Crystal, Symmetry, Method, Remark, Result, experiment
rhombohedral As3Hf2NaO12, R-3c, DFT (r2SCAN), -, clamped-ion dielectric permittivity ε(∞) 2.93; ionic part of the relative permittivity 6.20; real part of the refractive index 1.71; refractive index anisotropy (Δn) 0.021; reflectance R (hν < Eg) 0.069; electronic polarizability 26.0 Å³ per formula unit, -
CrVO4-type titanium(III) phosphate, Cmcm, r2SCAN+U and HSE06, -, clamped-ion dielectric permittivity ε(∞) 3.30; ionic part of the relative permittivity 5.59; real part of the refractive index 1.82; refractive index anisotropy (Δn) 0.095; reflectance R (hν < Eg) 0.084; electronic polarizability 7.00 Å³ per formula unit, -
monoclinic GeKPrSe4, P2_1, r2SCAN and r2SCAN+rVV10, -, clamped-ion dielectric permittivity ε(∞) 5.40; ionic part of the relative permittivity 4.79; real part of the refractive index 2.32; refractive index anisotropy (Δn) 0.341; reflectance R (hν < Eg) 0.159; electronic polarizability 29.0 Å³ per formula unit, -
monoclinic Fe3O10P2, P2_1/c, hybrid DFT (HSE06), -, clamped-ion dielectric permittivity ε(∞) 4.66; real part of the refractive index 2.16; refractive index anisotropy (Δn) 0.206; reflectance R (hν < Eg) 0.135; electronic polarizability 22.6 Å³ per formula unit, -
monoclinic Na2O8Si3Zn, P2_1, DFT (r2SCAN), -, clamped-ion dielectric permittivity ε(∞) 2.48; ionic part of the relative permittivity 4.15; real part of the refractive index 1.57; refractive index anisotropy (Δn) 0.024; reflectance R (hν < Eg) 0.050; electronic polarizability 14.0 Å³ per formula unit, -
Hg2Cd2ZnTe5, I-4m2, r2SCAN and r2SCAN+rVV10, -, clamped-ion dielectric permittivity ε(∞) 9.97; ionic part of the relative permittivity 4.74; real part of the refractive index 3.16; refractive index anisotropy (Δn) 0.082; reflectance R (hν < Eg) 0.269; electronic polarizability 59.5 Å³ per formula unit, -
orthorhombic indium oxide, Pnma, DFT (r2SCAN), has imaginary modes, clamped-ion dielectric permittivity ε(∞) 5.47; real part of the refractive index 2.34; refractive index anisotropy (Δn) 0.043; reflectance R (hν < Eg) 0.161; electronic polarizability 8.47 Å³ per formula unit; highest longitudinal-optic (LO) polar mode frequency 649 cm⁻¹, "In2O3 (Ia-3): electronic permittivity 4.08 (single crystal), refractive index 1.95 (at 1250 nm)"
hexagonal BFe2O12P3, P6_3/m, r2SCAN+U and HSE06, -, clamped-ion dielectric permittivity ε(∞) 3.09; ionic part of the relative permittivity 4.62; real part of the refractive index 1.76; refractive index anisotropy (Δn) 0.016; reflectance R (hν < Eg) 0.076; electronic polarizability 20.4 Å³ per formula unit, -